DFT results

Pt2Sn3 in R-3c by hybrid DFT (HSE06) (remark: doubtful) → density of states within about 0.2 eV of the Fermi level 0.266 states/eV per atom